Pd3Ag4 (Immm, #71), (010) surface, 7.9 Å thick; r2SCAN; work function φ: 4.63 eV